Computed values

* the aqueous cleavage of the Si-O bond of Si(CH3)F2-OSiH3 (a cluster model of a low-k organosilicate) by HF, 3 further explicit waters, etchant at 1 mol/L, associative path: PBE0-D3(BJ)/SMD//B3LYP-D4 (remark: this method missed its lab check) Gibbs energy of the reactant complex relative to the separated reactants (25 °C) 33.1 kJ/mol, Gibbs energy of the first transition state relative to the separated reactants (Si-F forms and 2 H transfers, 25 °C) 56.0 kJ/mol, Gibbs energy of the first intermediate relative to the separated reactants (adduct, 25 °C) 45.1 kJ/mol, Gibbs energy of the second transition state relative to the separated reactants (H transfer, 25 °C) 52.5 kJ/mol, Gibbs energy of the second intermediate relative to the separated reactants (adduct, 25 °C) 51.0 kJ/mol, Gibbs energy of the third transition state relative to the separated reactants (Si-O breaks, 25 °C) 53.9 kJ/mol
* monoclinic HfO2, H_i-La_Hf associate, charge 0, C1 symmetry, local vibrational mode: the 2nd highest of 2, a bend or wag of H across its bond to O: r2SCAN harmonic wavenumber 948 cm-1, harmonic wavenumber (¹⁸O in place of ¹⁶O at an O 0.98 Å from the defect's H) 945 cm-1
* TiTaN2 (space group I41/amd, No. 141), Ga_i, atomically ordered alloy: PBEsol on r²SCAN geometries (remark: not checked against measurements; it pushes an atom of N off its site) solution energy (against bulk Ga) 9.57 eV
* B diffusion along the Σ5 twist grain boundary on the (001) plane of fcc Ir: PBEsol (remark: the same calculation in r2SCAN missed its lab check) energy of the substitutional B above the most stable state of B there 1.01 eV, energy of the interstitial B above the most stable state of B there 0.00 eV
* amorphous In-Ga-Zn-O (In:Ga:Zn = 1:3:6), Zn atom (with a share of the trapped electrons; neighbours O at 1.94, 2.00 and 2.03 Å; nearest metal Zn at 2.45 Å; 1.77 Å from the defect) at an O vacancy (charge 0; the missing O was bonded to 4 Zn; nearest metals Zn at 1.6 Å, Zn at 1.8 Å, Zn at 1.8 Å, Zn at 2.9 Å and Zn at 3.1 Å): LAK on r²SCAN geometries (remark: such values missed their lab check; a learned potential made the glass) quadrupole coupling C_Q of ⁶⁷Zn 19.4 MHz, field-gradient asymmetry η 0.17
* SiH2Cl adsorbed on the Ru/Si-terminated (110) facet of RuSi with CsCl-type structure at an Si precoverage of 14.4 per nm², surface cell area 0.97 nm²: rev-vdW-DF2 (remark: the surface itself rearranges) net Bader charge on the adsorbate -0.13 e, work function change on adsorption 0.31 eV, highest harmonic wavenumber of the adsorbate 2140 cm-1
* O_i at the SiO2/GaN interface for both polarities of GaN, 5.1 Å into the GaN from interface 2, the N face, (000-1), of GaN against SiO2, bonded to 4 Ga at charge +2, bonded to 3 Ga at charge -2: r2SCAN (remark: one site in one model; shallow levels aren't counted; includes a wider rearrangement of the stack; the defect moves or rebonds away from this site) stable charge with the Fermi level at the VBM of GaN 2 e, stable charge with the Fermi level at the CBM of GaN -2 e
* Mn guest atoms at the symmetric (11-24)[1-100] tilt boundary of hcp Ru, occupying Ru lattice sites, 3.1 solutes per nm²: PBEsol + Landauer transport (remark: the same calculation in r2SCAN missed its lab check on pure metals' clean boundaries; what a magnetic solute adds depends strongly on the functional; may not be converged) specific resistance added to the clean boundary's -0.066 fΩ m², specific resistance 0.676 fΩ m², mean electron reflection probability 54.2 %, Landauer conductance per area 0.8023 ×10¹⁵ S/m²
* rutile GeO2, Fe_Ge, charge 0, spin 1, about D2h symmetry, nucleus: O with 1 Fe at 1.87 Å and 2 Ge at 1.87 to 1.91 Å, 1.87 Å from the atom with the most spin, mean of 4 alike: HSE06 isotropic ¹⁷O hyperfine coupling a -1.04 MHz, axial ¹⁷O hyperfine coupling b (A∥ = a + 2b) -5.92 MHz, quadrupole coupling eQVzz/h of ¹⁷O 7.59 MHz, field-gradient asymmetry η 0.15, net spin on the atom (in its Voronoi cell) 0.012 electrons, net p spin on the atom (in its PAW sphere) 0.008 electrons
* thermal ALD of CuAl on Al/Cu-terminated η2-CuAl(001) (axes b < c < a) from Cu(P(CH3)3)(acac), then Al(CH3)3, doses: 10 Pa for 2 s then 100 Pa for 10 s, with 5 s purges, acac: acetylacetonate: a mean-field microkinetic model on rev-vdW-DF2 (worse than guessing on published processes) (remark: this model missed its lab check; growth from the precursor alone may be false; the model has no sink for the precursor's carbon, so any that stays limits growth; saturation is unsure, as dense layers rebuild the surface; no growth of CuAl, with solid Al2O3 favoured; that may be false, as this functional puts deposition too far uphill) net Al growth per cycle (100 °C) 0.00 atoms/nm², net Cu growth per cycle (100 °C) 0.00 atoms/nm²
* gaseous SbMe2(NEt2)⁺, doublet, cation of: (diethylamido)dimethylantimony: ωB97X-D3(BJ) Hirshfeld charge on the Sb atom 0.49 e, Hirshfeld charge on each methyl ligand 0.02 e, Hirshfeld charge on the diethylamido ligand 0.49 e, Hirshfeld spin population on the Sb atom 0.08, Hirshfeld spin population on each methyl ligand 0.03, Hirshfeld spin population on the diethylamido ligand 0.86
* a-Si3N4 with F and NH after structural rearrangement, one impact of a neutral 35 eV Ar atom, normal incidence, aim point 0.1 Å from the highest-lying Si, line–atom distances 0.69 Å (F, 0.6 Å above top) and 0.10 Å (Si, 0.8 Å below top), 0 K slab, depth = distance below the highest host atom, negative when above: r²SCAN molecular dynamics (remark: the total energy wasn't well conserved; one trajectory, not a mean; a learned potential made the glass) gain in potential energy (at 33.1 fs) 12.45 eV, gain in potential energy (at 48.8 fs) 16.25 eV, gain in potential energy (at 84.1 fs) 20.27 eV, gain in potential energy (at 99.6 fs) 19.74 eV, gain in potential energy (at 115.3 fs) 17.48 eV, gain in potential energy (at 145.9 fs) 17.99 eV